Compound	Space group	Theory	Remark	Net moment [μB per atom]
Tl2Cu2SnSe4	Ibam	r²SCAN+rVV10	-	0.0
Lu2CaO4	Cmcm	r²SCAN	-	0.0
SnRbS2	R-3m	r²SCAN	the magnetic order is undecided	0.0
Ca2C2S	P4/nmm	r²SCAN	-	0.0